PBEsol on rescaled r2SCAN geometries predicts that an isolated 1.09 nm thick (001) slab of HfSi2 (hafnium disilicide) (space group Cmcm) (6 atomic layers) has a g(EF), electronic density of states per atom at the Fermi level of 0.227 states/(eV atom). PBEsol on r2SCAN geometries gives beryllium substituting for nitrogen in TiN (titanium(III) nitride) (space group Fm-3m) (remark: not checked against measurements) a solution energy of Be relative to bulk Be and N2 of 5.13 eV. HSE06-D3(BJ) on r2SCAN+rVV10 geometries predicts that 2L GaSe in the parallel AbbA BccB structure (under a vertical pressure of 2 GPa, sites lettered from the bottom, anions in capitals) (remark: not checked against measurements) has an electrostatic potential step Δφ across the slab (vacuum above minus below) of -29.5 mV. ωB97X-D3(BJ) gives the transition state of the gas-phase protolysis MoH2(EtCp)2 + HCOOH → MoH(EtCp)2(HCOO) + H2 (singlet path) an unsigned imaginary frequency νi of 541 cm⁻¹, a Mo–H distance for the extra bond between the two reactants of 2.38 Å, a Mo-H Mayer bond order (extra bond between the reactants) of 0.16 and a Hirshfeld charge of the first reactant fragment of 0.55 e. r2SCAN+rVV10 predicts that the reaction Hf-O + NH3 → Hf-NH2 + H-O of one molecule with one Hf-O bond in Hf2Si2O5N2 in non-crystalline form (at one 1.96 Å bond picked for a low product, with the attacked Hf bonded to 6 O, and the leaving O to 2 Hf at an angle of 147° to the bond, with the molecule beside it, before it reacts) (remark: a learned potential made the glass; other bonds change too) has a Bader charge on the attacked Hf atom of 2.62 e, an atoms-in-molecules (AIM) net charge of the leaving oxygen of -1.21 e, a q_Bader(N of the molecule) of -1.33 e and an atoms-in-molecules (AIM) net charge of the transferred hydrogen of 0.44 e. r2SCAN-D4/SMD//B3LYP-D4 predicts that the aqueous cleavage of the Si-Si bond of SiF3-SiF3 (a cluster model of silicon) by water (3 further explicit waters, in pure water, associative path) (remark: this method missed its lab check; in ωB97M-V/SMD it lies below a neighboring minimum, so is no barrier from that side) has a fourth transition-state free energy with respect to infinitely separated reactants (hydrogen transfer, 25 °C) of -4.5 kJ mol⁻¹. r2SCAN gives the polar Pca2₁ phase of ZrO2 with 3.12 cat.% Ge and 3.12 cat.% Ti (stress-free, one quasi-random Zr30GeTiO64 cell, uniform polarization reversal through the tetragonal structure) (remark: not checked against measurements) a polarization switching barrier of 24.7 meV per formula unit, a total energy change on polarization reversal with the dopant configuration frozen of 5.1 meV per formula unit and a spontaneous polarisation along c, taken as half the switched charge of 45.1 μC cm⁻². r2SCAN+rVV10 predicts that a shorted capacitor of polar (Pca21) Hf0.5Zr0.5O2 (001) between W(110) electrodes (8 cation planes thick, ordered alloy, bcc W strained to fit the film, abrupt single-domain model, polarization counted from cubic fluorite, with V in place of all the outermost cations and 1/2 O added for each outermost cation at its top interface) (remark: not checked against measurements) has a voltage on the top electrode that equalizes the depths of the two ferroelectric wells, to first order of 0.66 V. r2SCAN gives an O vacancy near the interface of amorphous SiO2 on amorphous InGaZnO4 (model 2) (1.8 Å into the amorphous SiO2 from interface 1, total charge 0, reaction: among the atoms of Si-Si + NH3, a step that breaks Si-H and N-H and forms Si-H and N-H) (remark: one path at one site in one model; a more direct path may be much lower; more than one step, with one saddle converged; only one step of a longer route, starting from an intermediate; only H's modes are counted, with one too many at the saddle; not checked against measurements) a change in forward barrier height due to zero-point energy, for hydrogen of 0.085 eV, a forward-barrier shift from zero-point motion with deuterium of 0.060 eV, a ΔZPE of the reverse barrier with hydrogen of 0.081 eV, a ZPE(transition state) − ZPE(final state) for deuterium of 0.058 eV, a ZPE correction to the reaction energy (H) of 0.004 eV and a ZPE correction to the reaction energy (D) of 0.003 eV. r2SCAN gives As at the bcc Mo Σ5 (310)[001] symmetric tilt GB (most stable site, one solute atom per 0.78 nm²) a d_min(As-Mo) at the As solute of 2.53 Å, a QTAIM charge of the As solute of -0.86 e and a Voronoi volume VV of solute As of 16.2 Å3. rev-vdW-DF2 with spin-orbit coupling gives an antiparallel bilayer of GaSe-type InS in AbbA CbbC stacking (sites lettered from the bottom, anions in capitals) (remark: not checked against measurements) a VBM relative to the vacuum level above (at 0.19 of the way from Γ to K) of -6.279 eV, a contribution of layer 1 from the bottom to the valence band maximum of 50 %, a contribution of layer 2 from the bottom to the valence band maximum of 50 %, a Γ-valley conduction band edge Ec relative to the vacuum level on the upper side of -5.026 eV, a layer 1 character of the conduction-band minimum (bottom layer = 1) of 50 % and a layer 2 character of the conduction-band minimum (bottom layer = 1) of 50 %. r2SCAN gives an O atom (of a hydroxyl; neighbours Zn at 2.03 Å (which has 4 O), In at 2.17 Å (6 O), In at 2.40 Å (6 O); H at 1.000 Å; 1.0 Å from the defect) at two interstitial H from a split H2 (charge 0; as one H on metal and a hydroxyl; the metals nearest to either H are Zn at 1.6 Å, Zn at 2.4 Å, In at 2.5 Å, Zn at 2.6 Å and In at 2.7 Å) in amorphous In-Zn oxide (In:Zn = 2:1) (remark: not checked against measurements; a learned potential made the glass; with the core hole its sign may differ) a ΔEB(O 1s, initial state) with respect to the pristine-film O average of 1.10 eV and a defect-induced initial-state shift in the O 1s binding energy of the same atom of 1.32 eV. r2SCAN gives an O atom (bonded to 3 In and 1 Ga; 3.50 Å from the defect) at an O vacancy (charge 0; the missing O was bonded to 3 In; nearest metals In at 1.6 Å, In at 1.8 Å, In at 2.3 Å, Ga at 3.6 Å and In at 3.8 Å) in a-InGaO (In:Ga = 3:1) (remark: such values missed their lab check; a learned potential made the glass) a NQCC C_Q for ¹⁷O of 3.02 MHz and an EFG tensor asymmetry of 0.63. TASK predicts that a Si DB (three Si back bonds) with the DB atom replaced by N near the Si2N2O/Si(001) interface (1.0 Å into the Si from interface 2) (remark: one site in one model; one charge is only metastable; the same calculation in HSE06 missed its lab check) has a 0/-1 CTL with respect to the VBM of Si of 1.09 eV and a -1/-2 CTL with respect to the VBM of Si of 1.27 eV. HSE06 predicts that a complex of tungsten substituting for hafnium and lutetium substituting for hafnium in monoclinic hafnium(IV) oxide (in its lowest form at each charge) (remark: not checked against measurements) has a ΔE^f (q = +1, EF = Ev, hydrostatic, ΔV/V0 = -1.5%) of -24 meV, a ΔE^f (q = +1, EF = Ev, hydrostatic, ΔV/V0 = +1.5%) of -6 meV, a formation energy at -2% (001) biaxial strain relative to the unstrained crystal, charge state +1, Fermi level at the valence band maximum of -147 meV, a formation energy at +2% (001) biaxial strain relative to the unstrained crystal, charge state +1, Fermi level at the valence band maximum of 3 meV, a ΔEf (q = +1, EF = E_VBM) at -1% strain under uniaxial stress along [100] of -35 meV and a ΔEf (q = +1, EF = E_VBM) at +1% strain under uniaxial stress along [100] of 29 meV. ωB97M(2) with measured sublimation enthalpies predicts that the reaction Rh(EtCp)(chd)(g) + 14 H2O(g) → Rh(s) + C6H6(g) + 7 CO2(g) + 39/2 H2(g) (chd: 1,3-cyclohexadiene) (remark: the same calculation in ωB97M-V missed its lab check) has an enthalpy of reaction at 298 K of 5.74 eV. rev-vdW-DF2 on r2SCAN+rVV10 geometries predicts that one Ne atom in GeS2 in non-crystalline form (remark: not checked against measurements; a learned potential made the glass; in some cells the top is approximate, as no saddle converged, or the barrier is only a lower bound for its path) has a median percolation barrier for permeation through 5 glass cells, each measured from the free gas of 0.29 eV. transition-state theory with Eckart tunneling on ωB97M-V//ωB97X-D3(BJ) gives the gas-phase protolysis GaF3 + PH3 → Ga(PH2)F2 + HF (remark: this method missed its lab check on rates) a log10 k at 100 °C (high-pressure limit, k in cm³ molecule⁻¹ s⁻¹) of -18.8, a log10 k at 200 °C (high-pressure limit, k in cm³ molecule⁻¹ s⁻¹) of -17.6, a log10 k at 300 °C (high-pressure limit, k in cm³ molecule⁻¹ s⁻¹) of -16.8 and a log10 k at 400 °C (high-pressure limit, k in cm³ molecule⁻¹ s⁻¹) of -16.2. rev-vdW-DF2//r2SCAN+rVV10 predicts that a neutral B atom on Ga's site in H-precovered GaN(000-1) (H on three top atoms in four, 1.05 nm² cell) (remark: r2SCAN+rVV10 missed its lab check) has a subsurface segregation energy from layer 6 to layer 2, negative if favored of -0.83 eV and an energy change on moving the atom from the sixth to the fourth layer of -0.07 eV. PW6B95-D3(BJ)//ωB97X-D3(BJ) gives the reactant-side complex (gas-phase ligand exchange, MoO2(C2H5)Br + Zn(C2H5)2 → MoO2(C2H5)2 + Zn(C2H5)Br) (singlet) (remark: not checked against measurements) a relative enthalpy at 298 K (vs. separated reactants) of -29.6 kJ mol⁻¹. r2SCAN gives a complex of a nickel vacancy and oxygen in an interstitial position in Al3Ni (space group Pnma) (remark: not checked against measurements; a lower pair with a displaced host atom isn't counted) a formation energy above that of the most favorable O site, at the Al-rich extreme where the formation energy of a native defect falls to zero of 0.00 eV, a formation energy above that of the most favorable O site, at the Ni-rich extreme where the formation energy of a native defect falls to zero of 1.03 eV and a formation energy relative to the most stable O site, at the midpoint of the chemical potential range of 0.05 eV. LC-ωPBE-D3(BJ)/SMD//B3LYP-D4 predicts that the aqueous cleavage of the Si-N bond of Si(CH3)(NH2)2-NHSiH3 (a cluster model of SiCN) by H2PO4⁻ (3 further explicit waters, etchant at 1 mol/L, associative path) (remark: this method missed its lab check) has a ΔG of the reactant complex vs. separated reactants (25 °C) of 4.8 kJ mol⁻¹, a G(TS1) − G(separated reactants) for Si–O formation at 25 °C of 23.2 kJ mol⁻¹, a relative free energy ΔG of the adduct IM1 at 25 °C (separated reactants taken as zero) of -20.6 kJ mol⁻¹, a ΔG‡(TS2, H transfer) measured from the separated reactants at 25 °C of -3.7 kJ mol⁻¹, a free energy of intermediate 2 (an adduct) with respect to the isolated reactants at 25 °C of -19.8 kJ mol⁻¹ and a G(TS3, Si-N breaking) − ΣG(isolated reactants) at 25 °C of 3.4 kJ mol⁻¹. HSE06 gives interstitial Al in zinc-blende BP (space group F-43m) (charge +2, 1 unpaired electron) (remark: from a small supercell, whose images affect the defect strongly) a separation between the aluminum atom and each of its 4 nearest boron atoms of 2.04 Å and a separation between the aluminum atom and each of its 6 nearest phosphorus atoms of 2.38 Å. PBEsol ΔSCF on r2SCAN+rVV10 geometries gives an N atom (bonded to 2 C and Si) of intact adsorbed SiH(NMe2)3 on bare Ge(100), with buckled dimers (p(2×2)) (coverage 0.78 per nm²) (remark: its lab check passed, but had no case like this) a N 1s binding energy (referenced to the vacuum level of the adsorbate-free surface, calibrated to one measured line) of 404.87 eV. r2SCAN gives Sb-for-Si substitution at the (211) twin boundary in C11b WSi2 (substituting for Si 3.4 Å from the boundary plane, one solute atom per 0.85 nm²) (remark: not checked against measurements) an energy change on moving the solute from a substitutional site in bulk WSi2 to the segregation site of 0.08 eV. DD-RSH-CAM gives Ga on Ge's site in Ge4Se3S (space group P-1) (an ordered alloy, on the 2i site with 1 S + 2 Se neighbours at a mean 2.53 Å) (remark: a charge may not be stable; unreliable, as a larger cell changes the relaxation energy greatly; this method missed its lab check on levels) a relaxation energy E_rel (electron capture, initial charge 0) of 0.36 eV and a mean phonon energy Eph for capture of an electron by the 0 charge state of 22 meV. HSE06 predicts that iridium substituting for aluminum in corundum (aluminum(III) oxide) (charge +1, spin 1/2, about C3 symmetry, nucleus: Ir with 6 O at 1.97 to 1.99 Å, part of the defect and with the most spin) (remark: transition-metal guests' couplings missed their lab check; the orbital term is left out, and may be large; the isotropic part lacks core polarization; in a test radical the isotropic part was over 25% off the all-electron value) has an anisotropic ¹⁹³Ir hyperfine constant b (A∥ = a + 2b) of 22.7 MHz. HSE06 on r2SCAN geometries gives an O atom (bonded to 3 In; 3.27 Å from the defect) at an O vacancy (charge +2; the missing O was bonded to 3 In; nearest metals In at 2.3 Å, In at 2.4 Å, In at 2.4 Å, In at 3.2 Å and In at 3.5 Å) in a-InZnO (In:Zn = 5:1) (remark: such values missed their lab check; a learned potential made the glass) a NQCC C_Q for ¹⁷O of 5.42 MHz. ωB97M-V//ωB97X-D3(BJ) gives the gas-phase protolysis MoH2Cp2 + H2O2 → MoH(OOH)Cp2 + H2 (remark: this method missed its lab check on transition metals' reaction enthalpies) a H(products) − H(reactants) at 298 K of -5.0 kJ mol⁻¹, a Gibbs free energy of reaction at 100 °C and 1 bar of 11.8 kJ mol⁻¹, a Gibbs free energy of reaction at 200 °C and 1 bar of 16.0 kJ mol⁻¹, a Gibbs free energy of reaction at 300 °C and 1 bar of 19.9 kJ mol⁻¹ and a Gibbs free energy of reaction at 400 °C and 1 bar of 23.5 kJ mol⁻¹. r2SCAN predicts that an O atom (bonded to 1 In and 3 Zn; 2.98 Å from the defect) at interstitial H (charge +1; as a hydroxyl; nearest metals Zn at 2.4 Å, Zn at 2.4 Å, Zn at 2.5 Å, Zn at 2.6 Å and Zn at 2.7 Å) in amorphous In-Zn oxide (In:Zn = 1:5) (remark: such values missed their lab check; a learned potential made the glass; includes a lasting rearrangement of the glass) has a NQCC C_Q for ¹⁷O of 2.47 MHz and an EFG tensor asymmetry of 0.86. PBEsol predicts that Zn randomly substituted for Ru in RuAl (ruthenium monoaluminide) (space group Pm-3m) (11.8 per 100 lattice sites, or 24% of the Ru sites) has a typical nearest-neighbor distance d(Zn–Zn) of 3.22 Å, a typical interatomic distance from zinc to the closest ruthenium atom of 2.83 Å, a typical interatomic distance from zinc to the closest aluminum atom of 2.59 Å, a typical nearest-neighbor distance d(Ru–Ru) of 2.99 Å, a typical interatomic distance from ruthenium to the closest aluminum atom of 2.51 Å and a typical nearest-neighbor distance d(Al–Al) of 2.84 Å. r2SCAN with HSE06 band edges predicts that silver in an interstitial position in rutile germanium(IV) oxide (in the growth that favours it most, with chemical potentials relative to the elements of 0 eV for Ag) (remark: a lower state may be missing; not checked against measurements) has a defect formation energy of the +2 charge state for EF at the valence band edge of 3.05 eV, a defect formation energy of the +1 charge state for EF at the valence band edge of 4.76 eV and a defect formation energy E^f for a mid-gap Fermi level of 6.64 eV.